Crystal  Symmetry  Case  Theory  Remark  Result
monoclinic zirconia  -  defect pair of Zr-site Ti and Zr-site Mg (Ti_Zr–Mg_Zr), charge -1, spin 1/2, about C1 symmetry, nucleus: Zr with 7 O at 2.06 to 2.26 Å, 2.26 Å from the atom with the most spin  DD-PBE0 on HSE06 geometries  this charge is never the stable one  quadrupolar coupling constant of ⁹¹Zr -31.6 MHz; atomic spin population (Voronoi partitioning) -0.013 electrons
ordered Hf0.5Zr0.5O2  Pc  defect pair of Hf-site Y and Hf-site W (Y_Hf–W_Hf), polar orthorhombic phase, Hf and Zr in alternate (001) planes, charge 0, spin 1/2, about C1 symmetry, nucleus: Zr with 7 O at 2.02 to 2.27 Å, 3.41 Å from the atom with the most spin  r2SCAN on HSE06 geometries  not checked against measurements; the sign means little, as η is near 1  quadrupolar coupling constant of ⁹¹Zr 23.2 MHz
α-quartz silica  P3221  defect pair of Si-site Zr and Si-site As (Zr_Si–As_Si), charge 0, spin 1/2, about C1 symmetry, nucleus: Zr with 5 O at 1.92 to 2.84 Å, part of the defect, 3.25 Å from the atom with the most spin  HSE06  this charge is never the stable one  quadrupolar coupling constant of ⁹¹Zr 43.6 MHz; EFG asymmetry parameter η 0.35; atomic spin population (Voronoi partitioning) 0.000 electrons
ZrSiO4  I41/amd  Al on Si's site next to a vacancy of O, charge +2, spin 1/2, about C1 symmetry, nucleus: Zr with 8 O at 2.13 to 2.32 Å, 4.73 Å from the atom with the most spin  r2SCAN on HSE06 geometries  -  quadrupolar coupling constant of ⁹¹Zr -24.0 MHz; atomic spin population (Voronoi partitioning) 0.001 electrons
monoclinic HfO2  P21/c  Lu on Hf's site next to Zr on Hf's site, charge +1, spin 1, about C1 symmetry, nucleus: Zr with 7 O at 2.07 to 2.18 Å, part of the defect, 3.69 Å from the atom with the most spin  HSE06  -  quadrupolar coupling constant of ⁹¹Zr -36.4 MHz; EFG asymmetry parameter η 0.48; atomic spin population (Voronoi partitioning) -0.022 electrons; s-orbital spin population in the atom's PAW sphere -0.003 electrons; PAW-sphere p spin population of the atom -0.001 electrons; N_d↑ − N_d↓ in the atom's PAW sphere -0.016 electrons